Task: estimate the ωB97M-V//ωB97X-D3(BJ) result for the gas-phase ion-pair dissociation e⁻ + IrF6 → IrF5⁺ + F⁻ + e⁻ (remark: not checked against measurements).
Answer: 0 K thermochemical limit for the reaction 11.79 eV

Q: What does CCSD(T)//ωB97X-D3(BJ) give for the gas-phase dissociative electron attachment e⁻ + SiClBr2 → SiClBr⁻ + Br (remark: not checked against measurements)?
A: The 0 K thermochemical limit for the reaction is 0.77 eV.

Task: estimate the ωB97M-V//ωB97X-D3(BJ) result for the gas-phase DI channel e⁻ + GaF2Cl → 2e⁻ + GaF2⁺ + Cl (remark: not checked against measurements).
Answer: 0 K thermochemical limit for the reaction 13.35 eV

Q: What does PBE0-D3(BJ)//ωB97X-D3(BJ) give for the electron-attachment-induced cleavage of vapor-phase SnF2I into neutral SnFI and the atomic fluorine anion (remark: not checked against measurements)?
A: The 0 K thermochemical limit for the reaction is -0.29 eV.

Q: What does CCSD(T)//ωB97X-D3(BJ) give for the gas-phase ion-pair formation e⁻ + SiH3(CH2tBu) → SiH3⁻ + CH2tBu⁺ (rearranged) + e⁻ (remark: not checked against measurements)?
A: The 0 K thermochemical limit for the reaction is 8.85 eV.

Task: estimate the r²SCAN-D4//ωB97X-D3(BJ) result for the gas-phase ion-pair formation e⁻ + n-C4H10 → nPr⁺ (rearranged) + CH3⁻ + e⁻ (parent molecule: butane) (remark: not checked against measurements).
Answer: 0 K thermochemical limit for the reaction 10.76 eV

Q: What does PBE0-D3(BJ)//ωB97X-D3(BJ) give for the gas-phase dissociative ionization e⁻ + SiHMe(OEt)2 → SiHMe(OEt) + OEt⁺ (rearranged) + 2 e⁻ (remark: not checked against measurements)?
A: The 0 K thermochemical limit for the reaction is 11.18 eV.

Q: What does r²SCAN-D4//ωB97X-D3(BJ) give for the gas-phase dissociative electron attachment e⁻ + HfCpMe3 → HfMe3⁻ + Cp (remark: not checked against measurements)?
A: The 0 K thermochemical limit for the reaction is 4.13 eV.

Task: estimate the B2GP-PLYP-D3(BJ)//ωB97X-D3(BJ) result for the gas-phase dissociative ionization e⁻ + Ta(NEtMe)3 → Ta(NEtMe)2⁺ (rearranged) + NEtMe + 2 e⁻ (remark: not checked against measurements; a ground state's spin is unsure).
Answer: 0 K thermochemical limit for the reaction 9.25 eV

Q: What does ωB97M-V//ωB97X-D3(BJ) give for the gas-phase ion-pair dissociation e⁻ + Nb(O)H3 → NbH3⁺ + O⁻ + e⁻ (remark: not checked against measurements; unsure, as CCSD(T) disagrees)?
A: The 0 K thermochemical limit for the reaction is 14.31 eV.

Q: What does B2GP-PLYP-D3(BJ)//ωB97X-D3(BJ) give for the gas-phase DI channel e⁻ + WF2Cl4 → 2e⁻ + WFCl4⁺ + F (remark: not checked against measurements)?
A: The 0 K thermochemical limit for the reaction is 12.47 eV.

Task: estimate the PBE0-D3(BJ)//ωB97X-D3(BJ) result for the gas-phase dissociative ionization e⁻ + RhCp(PF3) → Rh(PF3) + Cp⁺ + 2 e⁻ (remark: not checked against measurements; a ground state's spin is unsure).
Answer: 0 K thermochemical limit for the reaction 11.08 eV

Q: What does PBE0-D3(BJ)//ωB97X-D3(BJ) give for the dissociative (e,2e) reaction of gas-phase AsFCl2 leading to neutral AsFCl and the Cl⁺ ion (remark: not checked against measurements)?
A: The 0 K thermochemical limit for the reaction is 16.28 eV.

Task: estimate the ωB97M-V//ωB97X-D3(BJ) result for the gas-phase dissociative electron attachment e⁻ + SnH2(NH2)2 → SnH2(NH2) + NH2⁻ (remark: not checked against measurements).
Answer: 0 K thermochemical limit for the reaction 2.46 eV

Q: What does B2GP-PLYP-D3(BJ)//ωB97X-D3(BJ) give for dissociative electron attachment to gas-phase Rh(C2H4)2 producing Rh(C2H4)⁻ and C2H4 (remark: not checked against measurements)?
A: The 0 K thermochemical limit for the reaction is 1.26 eV.

Q: What does B2GP-PLYP-D3(BJ)//ωB97X-D3(BJ) give for NH2⁻ formation from SnCl(NH2) by gas-phase DEA with loss of neutral SnCl (remark: not checked against measurements)?
A: The 0 K thermochemical limit for the reaction is 2.61 eV.

Q: What does ωB97M-V//ωB97X-D3(BJ) give for electron-induced heterolytic cleavage of gas-phase GaI into the Ga cation and the I anion (remark: not checked against measurements)?
A: The 0 K thermochemical limit for the reaction is 6.34 eV.

Task: estimate the ωB97M-V//ωB97X-D3(BJ) result for the gas-phase dissociative electron attachment e⁻ + GaCl2(NHtBu) → GaCl(NHtBu) + Cl⁻ (remark: not checked against measurements).
Answer: 0 K thermochemical limit for the reaction 0.76 eV

Q: What does ωB97M-V//ωB97X-D3(BJ) give for the gas-phase dissociative ionization e⁻ + SiMe2(OSiMe3) → SiMe(OSiMe3)⁺ + CH3 + 2 e⁻ (remark: not checked against measurements)?
A: The 0 K thermochemical limit for the reaction is 9.74 eV.

Task: estimate the B2GP-PLYP-D3(BJ)//ωB97X-D3(BJ) result for the gas-phase dissociative ionization e⁻ + AsBr3 → AsBr2⁺ + Br + 2 e⁻ (remark: not checked against measurements).
Answer: 0 K thermochemical limit for the reaction 10.87 eV

Q: What does r²SCAN-D4//ωB97X-D3(BJ) give for the gas-phase dissociative electron attachment e⁻ + SiH(NEt2) → SiH⁻ + NEt2 (remark: not checked against measurements)?
A: The 0 K thermochemical limit for the reaction is 2.34 eV.

Task: estimate the B2GP-PLYP-D3(BJ)//ωB97X-D3(BJ) result for the gas-phase dissociative ionization e⁻ + P(SiH3)3 → P(SiH3)2⁺ (rearranged) + SiH3 + 2 e⁻ (remark: not checked against measurements).
Answer: 0 K thermochemical limit for the reaction 10.44 eV

Q: What does ωB97M-V//ωB97X-D3(BJ) give for the gas-phase ion-pair formation e⁻ + SeMe(CF3) → Se(CF3)⁻ + CH3⁺ + e⁻ (remark: not checked against measurements)?
A: The 0 K thermochemical limit for the reaction is 9.63 eV.

Task: estimate the PBE0-D3(BJ)//ωB97X-D3(BJ) result for the gas-phase ion-pair formation e⁻ + Hf(vinyl)Cl3 → Hf(vinyl)Cl2⁺ + Cl⁻ + e⁻ (remark: not checked against measurements).
Answer: 0 K thermochemical limit for the reaction 8.60 eV